luzonite Ga3AlAs4 in P-43m, vanadium (V, which isn't a vacancy) on Al's site, an ordered alloy, in the growth that favours it most, with chemical potentials relative to the elements of -0.57 eV for V and -0.49 eV for Al; r2SCAN with HSE06 band edges (remark: not converged with the cell's size; not checked against measurements); defect formation energy at the valence band maximum (q = +1) 1.35 eV
MgZnO2 in #26, P atom occupying a Mg lattice site, ordered alloy, under the most favorable growth conditions for the defect, Δμ_P = -1.41 eV and Δμ_Mg = -2.66 eV relative to the elemental phases; r2SCAN with HSE06 band edges (remark: the host itself is unstable; the chemical potentials are unsure; an unsure finite-size correction; not checked against measurements); defect formation energy at the valence band maximum (q = +3) -6.12 eV; defect formation energy at the valence band maximum (q = +2) -2.90 eV; defect formation enthalpy with the Fermi energy at midgap -0.32 eV